Calculated properties

* OH-terminated α-cristobalite SiO2(101) with 4.9 OH nm⁻² as single silanols, reaction O-GaEt2* + H2 → O-GaHEt* + C2H6 (co-reactant's ligand exchange; following O-H* + GaEt3 → O-GaEt2* + C2H6; the grafted Ga is bonded to one O and one OH of the surface), simulation cell of area 1.63 nm²: transition-state theory on HSE06-D3(BJ)//r²SCAN+rVV10 with a ωB97M-V cluster correction (remark: r2SCAN+rVV10 missed its lab check on barriers) log10 of the pseudo-first-order rate constant (s⁻¹) for reaction of a free site with the gas at 1 Torr and 100 °C -22.0, log10 of the pseudo-first-order rate constant (s⁻¹) for reaction of a free site with the gas at 1 Torr and 200 °C -16.4, log10 of the pseudo-first-order rate constant (s⁻¹) for reaction of a free site with the gas at 1 Torr and 300 °C -12.8, log10 of the pseudo-first-order rate constant (s⁻¹) for reaction of a free site with the gas at 1 Torr and 400 °C -10.2
* clean (110) surface of GaAs, reaction WF6 → WF5* + F* (dissociative adsorption), surface supercell of 1.35 nm²: transition-state theory on rev-vdW-DF2//r²SCAN+rVV10 (remark: r2SCAN+rVV10 missed its lab check on barriers) log10 of the gas-surface reaction rate in s⁻¹ per free site at a reactant gas pressure of 1 Torr and 100 °C -5.2, log10 of the gas-surface reaction rate in s⁻¹ per free site at a reactant gas pressure of 1 Torr and 200 °C -3.9, log10 of the gas-surface reaction rate in s⁻¹ per free site at a reactant gas pressure of 1 Torr and 300 °C -3.0, log10 of the gas-surface reaction rate in s⁻¹ per free site at a reactant gas pressure of 1 Torr and 400 °C -2.4, base-10 logarithm of the rate constant (s⁻¹) at 100 °C, with the adsorbed state as the initial state 3.3, base-10 logarithm of the rate constant (s⁻¹) at 200 °C, with the adsorbed state as the initial state 5.3
* Ge(100)-(2×1) slab, one SH plus one H per dimer, every SH on the same row side, etch step (*Ge)2(*GeH)Ge(SH) + HF(g) → (*Ge)2GeF(SH) + *GeH2 (HF breaking the Ge-Ge dimer bond), site Ge starting with bonds to S at 2.26 Å and to Ge at 2.45, 2.46, 2.50 Å, 1.28 nm² cell: transition-state theory on HSE06-D3(BJ)//r²SCAN+rVV10 with a ωB97M-V cluster correction (remark: r2SCAN+rVV10 missed its lab check on barriers) log10 of the rate of passing over the activation barrier in s⁻¹ per available site, gas reactant at 1 Torr, 25 °C -17.8, log10 of the rate of passing over the activation barrier in s⁻¹ per available site, gas reactant at 1 Torr, 250 °C -8.8, log10 of the rate of passing over the activation barrier in s⁻¹ per available site, gas reactant at 1 Torr, 600 °C -3.9, base-10 logarithm of the forward rate constant in s⁻¹ at 25 °C, with the adsorbed state as the initial state -14.2, base-10 logarithm of the forward rate constant in s⁻¹ at 250 °C, with the adsorbed state as the initial state -2.6, base-10 logarithm of the forward rate constant in s⁻¹ at 600 °C, with the adsorbed state as the initial state 3.6
* α-AlF3(01-12) at its fivefold site, ligand transfer F* + SiBr4 → Br* + SiFBr3, which hands Br to a top Al atom (originally bonded to 5 F), 1.92 nm² cell: transition-state theory on HSE06-D3(BJ)//r²SCAN+rVV10 (remark: r2SCAN+rVV10 missed its lab check on barriers; the products lie above the transition state) log10 of the rate of passing over the activation barrier in s⁻¹ per available site, gas reactant at 1 Torr, 150 °C 3.8, log10 of the rate of passing over the activation barrier in s⁻¹ per available site, gas reactant at 1 Torr, 250 °C 3.1, log10 of the rate of passing over the activation barrier in s⁻¹ per available site, gas reactant at 1 Torr, 350 °C 2.6, base-10 logarithm of the forward rate constant in s⁻¹ at 150 °C, with the adsorbed state as the initial state 9.6, base-10 logarithm of the forward rate constant in s⁻¹ at 250 °C, with the adsorbed state as the initial state 10.2, base-10 logarithm of the forward rate constant in s⁻¹ at 350 °C, with the adsorbed state as the initial state 10.6
* Si(100)-(2×1), with one H on each dimer atom, etch step (*Si)2(*SiH)Si• + HCl(g) → (*Si)2(*SiH)SiCl + H(g) (the dangling bond taking Cl from HCl), 1.18 nm² cell: transition-state theory on HSE06-D3(BJ)//r²SCAN+rVV10 with a CCSD(T) cluster correction (remark: this method missed its lab check on barriers; semilocal DFT tends to lower or remove radicals' barriers) log₁₀[r(1 Torr, 25 °C)/s⁻¹] for reaction from the gas phase (r per free site) -9.2, log₁₀[r(1 Torr, 250 °C)/s⁻¹] for reaction from the gas phase (r per free site) -3.5, log₁₀[r(1 Torr, 600 °C)/s⁻¹] for reaction from the gas phase (r per free site) -0.3, log10 of the forward rate constant (s⁻¹) at 25 °C, starting from the adsorbed reactant -2.6, log10 of the forward rate constant (s⁻¹) at 250 °C, starting from the adsorbed reactant 4.1
* β-Si3N4(0001) with 6.0 Cl and 6.0 NH per nm², etch step (*N)SiCl3 + Cl2(g) → *NCl + SiCl4(g) (Cl2 breaking the last Si-N back bond; once the site has reacted with 2 HCl), 1.50 nm² cell: transition-state theory on r²SCAN+rVV10 (remark: this method missed its lab check on barriers; a lower path may exist; includes the strain of a crowded layer) log₁₀[r(1 Torr, 25 °C)/s⁻¹] for reaction from the gas phase (r per free site) -28.7, log₁₀[r(1 Torr, 250 °C)/s⁻¹] for reaction from the gas phase (r per free site) -15.4, log₁₀[r(1 Torr, 600 °C)/s⁻¹] for reaction from the gas phase (r per free site) -8.2, log10 of the forward rate constant (s⁻¹) at 25 °C, starting from the adsorbed reactant -22.5, log10 of the forward rate constant (s⁻¹) at 250 °C, starting from the adsorbed reactant -7.9
* hydrogen-passivated germanium (001) surface with 2×1 periodicity, reaction Si2H6(g) + H* → Si2H5* + H2(g) (exchange with a surface group; the molecule's Si atom gives one of its own H atoms to the leaving group, and takes the surface's) at a surface Sn atom next to Ge, surface supercell of 2.56 nm²: transition-state theory on ωB97M-V//r²SCAN+rVV10 (remark: not checked against measurements) log10 of the gas-surface reaction rate in s⁻¹ per free site at a reactant gas pressure of 1 Torr and 300 °C -12.8, log10 of the gas-surface reaction rate in s⁻¹ per free site at a reactant gas pressure of 1 Torr and 400 °C -10.3, log10 of the gas-surface reaction rate in s⁻¹ per free site at a reactant gas pressure of 1 Torr and 500 °C -8.5, base-10 logarithm of the rate constant (s⁻¹) at 300 °C, with the adsorbed state as the initial state -5.8, base-10 logarithm of the rate constant (s⁻¹) at 400 °C, with the adsorbed state as the initial state -2.9, base-10 logarithm of the rate constant (s⁻¹) at 500 °C, with the adsorbed state as the initial state -0.7
* adsorbate-free InP(110), reaction GeH4(g) → GeH3* + H* (dissociative adsorption; GeH3 goes to the In atom and H to the P atom) at two bonded surface atoms (bare In and bare P), surface supercell of 1.47 nm²: transition-state theory on ωB97M-V//r²SCAN+rVV10 (remark: r2SCAN+rVV10 missed its lab check on barriers) log10 of the gas-surface reaction rate in s⁻¹ per free site at a reactant gas pressure of 1 Torr and 400 °C -5.3, log10 of the gas-surface reaction rate in s⁻¹ per free site at a reactant gas pressure of 1 Torr and 550 °C -3.6, log10 of the gas-surface reaction rate in s⁻¹ per free site at a reactant gas pressure of 1 Torr and 700 °C -2.4, base-10 logarithm of the rate constant (s⁻¹) at 400 °C, with the adsorbed state as the initial state 1.3, base-10 logarithm of the rate constant (s⁻¹) at 550 °C, with the adsorbed state as the initial state 3.4, base-10 logarithm of the rate constant (s⁻¹) at 700 °C, with the adsorbed state as the initial state 4.8